DFT results

Q: What does r²SCAN give for the 193Ir Mössbauer spectrum of Mg2Ir2Al (P4/mbm)?
A: The Ir quadrupole splitting is -1.42 mm/s, the electric field gradient Vzz at Ir is -9.10 ×10²¹ V/m² and the η of the EFG at Ir is 0.26.

Task: estimate the r²SCAN result for recoil-free γ-ray resonance absorption by gold-197 in Au1 N1 Ru1 Sr2 (P4/mmm).
Answer: Au quadrupole splitting 0.62 mm/s, electric field gradient Vzz at Au 5.89 ×10²¹ V/m² and η of the EFG at Au 0.00

Task: estimate the r²SCAN result for recoil-free γ-ray resonance absorption by gold-197 in Au1 Ga4 Pd3 Sr2 (P-4m2).
Answer: Au quadrupole splitting 1.92 mm/s, electric field gradient Vzz at Au 18.1 ×10²¹ V/m² and η of the EFG at Au 0.00

Q: What does r²SCAN give for recoil-free γ-ray resonance absorption by iridium-193 in Ba2 Ir1 O12 Pt3 (C2/m)?
A: The Ir quadrupole splitting is -5.33 mm/s, the electric field gradient Vzz at Ir is -33.9 ×10²¹ V/m² and the η of the EFG at Ir is 0.35.

Task: estimate the r²SCAN result for recoil-free γ-ray resonance absorption by iridium-193 in Ir1 Pt2 V3 (Imma).
Answer: Ir quadrupole splitting -0.23 mm/s, electric field gradient Vzz at Ir -1.40 ×10²¹ V/m² and η of the EFG at Ir 0.57

Q: What does r²SCAN give for the 197Au Mössbauer spectrum of Ti4AuAlC2 (P-6m2)?
A: The Au quadrupole splitting is -3.04 mm/s, the electric field gradient Vzz at Au is -28.6 ×10²¹ V/m² and the η of the EFG at Au is 0.00.

Q: What does r²SCAN give for recoil-free γ-ray resonance absorption by gold-197 in Au1 Ga1 Zr4 (P4/mcc)?
A: The Au quadrupole splitting is 0.53 mm/s, the electric field gradient Vzz at Au is 4.97 ×10²¹ V/m² and the η of the EFG at Au is 0.00.

Task: estimate the r²SCAN result for recoil-free γ-ray resonance absorption by gold-197 in Au2 Ba1 In2 (C2/m).
Answer: Au quadrupole splitting 2.38 mm/s, electric field gradient Vzz at Au 20.7 ×10²¹ V/m² and η of the EFG at Au 0.74

Q: What does r²SCAN give for recoil-free γ-ray resonance absorption by gold-197 in Au1 Ba2 Cu1 (Pmc21)?
A: The Au quadrupole splitting is 2.20 mm/s, the electric field gradient Vzz at Au is 19.2 ×10²¹ V/m² and the η of the EFG at Au is 0.72.

Task: estimate the r²SCAN result for the 197Au Mössbauer spectrum of V12AuAl3 (Pmmm).
Answer: Au quadrupole splitting 0.24 mm/s, electric field gradient Vzz at Au 1.95 ×10²¹ V/m² and η of the EFG at Au 0.98

Q: What does r2SCAN+rVV10 give for recoil-free γ-ray resonance absorption by gold-197 in Ag1 Au1 Te2 Tl2 (P-6m2)?
A: The Au quadrupole splitting is 3.39 mm/s, the electric field gradient Vzz at Au is 31.9 ×10²¹ V/m² and the η of the EFG at Au is 0.00.

Task: estimate the r2SCAN+rVV10 result for recoil-free γ-ray resonance absorption by gold-197 in Au2 Bi1 Sr2 (P4/mbm).
Answer: Au quadrupole splitting 2.66 mm/s, electric field gradient Vzz at Au 24.5 ×10²¹ V/m² and η of the EFG at Au 0.36

Q: What does r²SCAN give for the 197Au Mössbauer spectrum of La3Ag2Au (Cmmm)?
A: The Au quadrupole splitting is -0.59 mm/s, the electric field gradient Vzz at Au is -5.35 ×10²¹ V/m² and the η of the EFG at Au is 0.52.

Task: estimate the r²SCAN result for the 193Ir Mössbauer spectrum of RbPtIrO6 (P312).
Answer: Ir quadrupole splitting -6.69 mm/s, electric field gradient Vzz at Ir -43.4 ×10²¹ V/m² and η of the EFG at Ir 0.00

Task: estimate the r²SCAN result for recoil-free γ-ray resonance absorption by gold-197 in Au1 Ca2 Ni2 (Immm).
Answer: Au quadrupole splitting 2.82 mm/s, electric field gradient Vzz at Au 24.2 ×10²¹ V/m² and η of the EFG at Au 0.80

Task: estimate the r²SCAN result for recoil-free γ-ray resonance absorption by iridium-193 in Ir1 Li5 O6 (C2/m).
Answer: Ir quadrupole splitting 0.79 mm/s, electric field gradient Vzz at Ir 5.10 ×10²¹ V/m² and η of the EFG at Ir 0.18

Task: estimate the r²SCAN result for recoil-free γ-ray resonance absorption by gold-197 in Au2 Ca1 Ga2 Zn1 (P-3m1).
Answer: Au quadrupole splitting 1.45 mm/s, electric field gradient Vzz at Au 13.7 ×10²¹ V/m² and η of the EFG at Au 0.00

Q: What does r²SCAN give for recoil-free γ-ray resonance absorption by iridium-193 in Al1 Hf2 Ir2 Ni2 Zn1 (P-4m2)?
A: The Ir quadrupole splitting is -0.16 mm/s, the electric field gradient Vzz at Ir is -0.94 ×10²¹ V/m² and the η of the EFG at Ir is 0.82.

Task: estimate the r²SCAN result for the 193Ir Mössbauer spectrum of Hf6Rh5Ir (Immm).
Answer: Ir quadrupole splitting -0.11 mm/s

Q: What does r²SCAN give for recoil-free γ-ray resonance absorption by iridium-193 in Ir1 O6 Pd1 Rh1 (P-31c)?
A: The Ir quadrupole splitting is 1.41 mm/s, the electric field gradient Vzz at Ir is 9.13 ×10²¹ V/m² and the η of the EFG at Ir is 0.00.

Task: estimate the r²SCAN result for recoil-free γ-ray resonance absorption by gold-197 in Au1 Ca1 La1 Rh1 (Amm2).
Answer: Au quadrupole splitting 1.71 mm/s, electric field gradient Vzz at Au 15.6 ×10²¹ V/m² and η of the EFG at Au 0.46

Task: estimate the r²SCAN result for the 193Ir Mössbauer spectrum of Y2Fe2Rh2IrB4 (Fmmm).
Answer: Ir quadrupole splitting 3.46 mm/s, electric field gradient Vzz at Ir 22.5 ×10²¹ V/m² and η of the EFG at Ir 0.02

Q: What does r²SCAN give for the 197Au Mössbauer spectrum of La2IrAuZn4 (Amm2)?
A: The Au quadrupole splitting is 3.07 mm/s, the electric field gradient Vzz at Au is 29.0 ×10²¹ V/m² and the η of the EFG at Au is 0.04.

Q: What does r²SCAN give for the 197Au Mössbauer spectrum of PdAgAu2 (P4/mmm)?
A: The Au quadrupole splitting is 0.34 mm/s, the electric field gradient Vzz at Au is 3.22 ×10²¹ V/m² and the η of the EFG at Au is 0.00.